[rev-vdW-DF2] dissociation of adsorbed SiF2I into SiFI* and F* on Si-terminated Mo3Si(110) (remark: not checked against measurements): reaction energy (each species adsorbed separately) = 0.42 eV
[r²SCAN+rVV10] amorphous HfO2, reaction Hf-O + H2 → Hf-H + H-O of one molecule with one Hf-O bond, at one 2.17 Å bond picked as typical, with the attacked Hf bonded to 7 O, and the leaving O to 4 Hf at angles of 101°, 106° and 130° to the bond (remark: this method missed its lab check on reaction energies; a learned potential made the glass; other bonds change too; the search is unsure in glasses with a metal; the attacked bond doesn't fully break): reaction energy (from the free gas and the empty glass, negative if favourable) = 2.02 eV
[rev-vdW-DF2] surface decomposition of SiF3CH3* to SiF2CH3* + F* on the Si termination of tetragonal-phase MoSi2(112) (remark: not checked against measurements): reaction energy (each species adsorbed separately) = -0.74 eV
[RPBE//rev-vdW-DF2] conversion of the ring species cyclo[C(CHCH2)CHCHCHCH]* to cyclo[C(CHCH)CHCHCHCH]* with release of H* onto Mo(110) (remark: not checked against measurements): reaction energy (each species adsorbed separately) = -0.32 eV
[r²SCAN+rVV10//rev-vdW-DF2] the reaction Ru(dmbd)(CO)* → Ru(CO)* + dmbd* on Ru(10-15), dmbd: 2,3-dimethylbutadiene (remark: this method puts whole depositions too far uphill): reaction energy (each species adsorbed separately) = -0.23 eV
[rev-vdW-DF2//r²SCAN+rVV10] clean tungsten (110) surface, reaction SiMe3(NHSiMe3) → C6H18NSi2* + H* (by C-H scission; SiMe3(NHSiMe3) = hexamethyldisilazane), supercell area of 1.13 nm² (remark: not checked against measurements): reaction energy (from the separated reactants to the adsorbed products) = -2.07 eV
[RPBE//rev-vdW-DF2] the reaction Mo(CH3NCH2)(N(CH3)2)3* → Mo(N(CH3)2)3* + CH3NCH2* on Mo/N-terminated β-Mo2N(001) (remark: this method puts whole depositions too far uphill): reaction energy (each species adsorbed separately) = -1.94 eV
[optB88-vdW//r²SCAN+rVV10] clean cobalt (0001) surface, reaction MoCl5 → MoCl4* + Cl* at a full inhibitor layer of acetic acid (bound by AcOH → C2H3O2* + ½ H2; 6.8 per nm²), supercell area of 1.47 nm² (remark: not checked against measurements; a product has no bond to the surface, and might desorb; the inhibitors move aside, over an unknown barrier): reaction energy (from the separated reactants to the adsorbed products) = -0.70 eV
[optB88-vdW//rev-vdW-DF2] step in which adsorbed RhF6 and adsorbed AlCl3 react to give adsorbed RhF5 and adsorbed AlCl3F on Al/Rh-terminated RhAl(110) (remark: this method puts whole depositions too far uphill): reaction energy (each species adsorbed separately) = -3.98 eV
[optB88-vdW//rev-vdW-DF2] the reaction HCl* → Cl* + H* on Si-terminated CoSi2(111) precovered with 16.1 Si per nm², 1.12 nm² cell (remark: not checked against measurements): reaction energy (each species adsorbed separately) = -1.52 eV
[optB88-vdW//r²SCAN+rVV10] amorphous SiO2 with 4.1 OH per nm², reaction O-H* + LaCp3 → O-La(C5H5)2* + CpH (LaCp3 = tris(cyclopentadienyl)lanthanum), 1.45 nm² cell (remark: not checked against measurements; one patch of a glass that a learned potential made; the slab has a lower form): reaction energy (from the separated reactants to the adsorbed products) = -1.92 eV, reaction energy (from the separated reactants to the separated products) = -1.18 eV, desorption energy of the gaseous product = 0.74 eV
[optB88-vdW//rev-vdW-DF2] dissociation of adsorbed SiHI2 into adsorbed SiHI and adsorbed I on the Ru/Si-terminated (110) surface of CsCl-type RuSi (remark: not checked against measurements): reaction energy (each species adsorbed separately) = 0.09 eV
[r²SCAN+rVV10//rev-vdW-DF2] Rh(CH2CHCH)(CO)2(ads) → Rh(CO)2(ads) + CH2CHCH(ads) on RhSi(011) with Si termination, MnP structure type, axes b < a < c (remark: this method puts whole depositions too far uphill): reaction energy (each species adsorbed separately) = -0.35 eV
[RPBE//r²SCAN+rVV10] Si(111) capped by a monolayer of H, one on each topmost Si, etch step (*Si)SiCl3 → *SiCl + SiCl2(g) (SiCl2 leaving), cell area 1.15 nm² (remark: not checked against measurements): reaction energy (to the adsorbed products, before desorption) = 1.19 eV
[optB88-vdW//rev-vdW-DF2] dissociation of adsorbed CH3O into CH3* and O* on Si-terminated TaSi2(10-12) (remark: not checked against measurements; the surface itself rearranges): reaction energy (each species adsorbed separately) = -1.32 eV
[optB88-vdW//rev-vdW-DF2] HCHO* → CH2* + O* on Al/Ir-terminated IrAl(110) (remark: not checked against measurements): reaction energy (each species adsorbed separately) = -0.39 eV
[rev-vdW-DF2 on r²SCAN+rVV10 geometries] porous OSG low-k dielectric (SiCOH) with Si:CH3 = 3:2 (represented by Si27C18O45H54), reaction Si-CH3 + H2O → Si-OH + CH4 of one molecule with one Si-CH3 bond, single site chosen for a low-energy transition state: bond length 1.83 Å, Si under attack with 3 O and 1 C neighbors, departing C with 3 H and 1 Si neighbors and angles to the bond of 110°, 110° and 112° (remark: the same calculation in r2SCAN+rVV10 missed its lab check on reaction energies; the glass is a bond-switching model): reaction energy (from the free gas and the empty glass, with the by-product removed to the gas, negative if favourable) = -1.03 eV
[optB88-vdW//rev-vdW-DF2] reaction C2* → 2 C* on Al-terminated θ-CuAl2(001) (remark: not checked against measurements): reaction energy (each species adsorbed separately) = 0.17 eV
[r²SCAN+rVV10] clean copper (111) surface, reaction [C5H4N]* + HfI4 → I* + [C5H4N]HfI3* at a full inhibitor layer of pyridine (bound by pyridine → C5H4N* + ½ H2; 4.7 per nm²), supercell area of 1.48 nm² (remark: not checked against measurements; a surface atom is drawn up, over an unknown barrier): reaction energy (from the separated reactants to the adsorbed products) = 0.94 eV
[rev-vdW-DF2] the reaction cyclo[CH2CHCHCHCH2CHCHCH]* → cyclo[CCHCH2CHCHCHCH2CH]* + H* on Rh(111) (remark: not checked against measurements): reaction energy (each species adsorbed separately) = 0.06 eV
[RPBE//rev-vdW-DF2] dissociation of adsorbed CHCF2 into adsorbed CCF2 and H on Ir(111) (remark: not checked against measurements): reaction energy (each species adsorbed separately) = -0.16 eV
[optB88-vdW//r²SCAN+rVV10] β-Si3N4(0001) with 6.0 OH and 6.0 NH per nm², reaction O-H* + HfCp(NMe2)3 → O-Hf(C5H5)(NMe2)2* + HNMe2 (HfCp(NMe2)3 = (cyclopentadienyl)tris(dimethylamido)hafnium), 1.50 nm² cell (remark: not checked against measurements; the gaseous product is hardly bound there; the slab has a lower form): reaction energy (from the separated reactants to the adsorbed products) = -1.60 eV
[optB88-vdW//rev-vdW-DF2] CNH2(a) → NH2(a) + C(a), TiN(100), N/Ti termination (remark: not checked against measurements): reaction energy (each species adsorbed separately) = -0.01 eV